{"formula": "Sr4Y3F17", "sg": "P1", "xc": "r2SCAN meta-GGA", "volume [Å³ per atom]": 13.5}
{"formula": "PdInGa₂", "sg": "No. 63", "xc": "r2SCAN meta-GGA", "450 nm reflectance [%]": 74, "550 nm reflectance [%]": 72, "633 nm reflectance [%]": 72, "650 nm reflectance [%]": 72}
{"formula": "Hf₂AsP", "sg": "No. 194", "xc": "r2SCAN meta-GGA", "density of states at the Fermi energy including spin-orbit interaction [per eV per atom]": 0.23}
{"formula": "Ca₄Pt₇Ge₆", "sg": "No. 229", "xc": "r2SCAN meta-GGA", "mean atoms-in-molecules (AIM) charge on Ca [e]": 1.40, "mean atoms-in-molecules (AIM) charge on Pt [e]": -0.93, "mean atoms-in-molecules (AIM) charge on Ge [e]": 0.15}
{"formula": "RbLi₄Cu₃F₁₂", "sg": "No. 204", "xc": "r2SCAN meta-GGA", "Cu local moment [μ_B]": 0.52, "F local moment [μ_B]": 0.04}
{"formula": "Cu2(dobdc) (C₈H₂Cu₂O₆)", "xc": "r2SCAN+rVV10", "electron effective mass in the ab plane [m_0]": 43}
{"formula": "KMo(SO₄)₂", "sg": "No. 147", "xc": "HSE06 hybrid DFT", "calculated E_g (direct) [eV]": 4.79}
{"formula": "Y₂NiIr₂", "sg": "No. 15", "xc": "r2SCAN meta-GGA", "NN Ni–Ir separation [Å]": 2.53, "NN Y–Ir separation [Å]": 2.87}
{"formula": "Rb₃Am(PO₄)₂", "sg": "No. 164", "xc": "r2SCAN meta-GGA", "occupation n_4p per Rb atom": 6.0, "band center ε_4p − E_VBM of occupied Rb states [eV]": -10.76, "occupation n_6d per Am atom": 1.3, "band center ε_6d − E_VBM of occupied Am states [eV]": -5.43, "occupation n_5f per Am atom": 6.2, "band center ε_5f − E_VBM of occupied Am states [eV]": -0.55}
{"formula": "Cs₂CuVS₄", "sg": "No. 70", "xc": "r2SCAN+rVV10", "B_0 [GPa]": 23}
{"formula": "RbK₂Au₃P₂", "sg": "No. 166", "xc": "r2SCAN+rVV10", "effective mass of electrons [m_0]": 0.31}
{"formula": "Ti₂AuSn", "sg": "No. 139", "xc": "r2SCAN meta-GGA", "B_0 [GPa]": 130}
{"formula": "Cs₂HgPdF₆", "sg": "No. 139", "xc": "HSE06 hybrid DFT", "calculated electronic band gap [eV]": 2.94}
{"formula": "Zr₄Ga₃", "sg": "No. 191", "xc": "r2SCAN meta-GGA", "real relative permittivity (n² − k²) at 633 nm": 2.7, "Im(ε) at 633 nm": 24}
{"formula": "SrIn₄Ga₂", "sg": "No. 65", "xc": "r2SCAN meta-GGA", "modulus of the gallium nuclear quadrupole coupling e²Qq/h [MHz]": 5.35, "position of the highest-frequency peak in the gallium NQR spectrum [MHz]": 2.92}
{"formula": "C₄H₁₀Sb", "sg": "No. 2", "xc": "r2SCAN+rVV10", "hole effective mass at 2 degrees from the crystallographic a direction [m_0]": 0.093, "hole eff. mass (8° from [011]) [m_0]": 2.0, "hole eff. mass (18° from [011̄]) [m_0]": 44}
{"formula": "ScCo₄Sn", "sg": "No. 216", "xc": "r2SCAN meta-GGA", "Sc local moment [μ_B]": -0.30, "Co local moment [μ_B]": 1.93, "Sn local moment [μ_B]": 0.08}
{"formula": "Rb₃FeS₃", "sg": "No. 14", "xc": "r2SCAN+rVV10", "effective mass of electrons [m_0]": 45.00}
{"formula": "Y₂CrAuC", "sg": "No. 123", "xc": "r2SCAN meta-GGA", "bandgap calculated with spin–orbit coupling (SOC) [eV]": 0.00}
{"formula": "RbKPaCl₆", "sg": "No. 163", "xc": "r2SCAN+rVV10", "hull distance [meV atom⁻¹]": 32, "cohesive energy E_c [eV per atom]": 4.15, "mass density [g/cm³]": 2.97, "formation energy per atom including spin-orbit coupling [eV per atom]": -2.321}
{"formula": "Cs₃Ca₂PaTe₆", "sg": "No. 12", "xc": "r2SCAN+rVV10", "NN Pa–Te separation [Å]": 3.02, "NN Ca–Te separation [Å]": 3.19, "NN Cs–Te separation [Å]": 3.75}
{"formula": "CaNiAuSi₂", "sg": "No. 119", "xc": "r2SCAN meta-GGA", "real relative permittivity (n² − k²) at 633 nm": -1.4, "Im(ε) at 633 nm": 8.6}
{"formula": "NbIrAl₂", "sg": "No. 123", "xc": "r2SCAN meta-GGA", "C11 [GPa]": 368, "C12 [GPa]": 95.1, "C13 [GPa]": 138, "C33 [GPa]": 246, "C44 [GPa]": 137, "C66 [GPa]": 74.9}
{"formula": "Sr₃MnNb₂O₉", "sg": "No. 164", "xc": "r2SCAN+U", "calculated electronic band gap [eV]": 1.45}